Calculated properties

When Ba$_{2}$PbSn$_{3}$O$_{9}$ [#123] (external pressure of 2.5 GPa) is calculated with DFT (r2SCAN), the calculated band gap is 1.98 eV.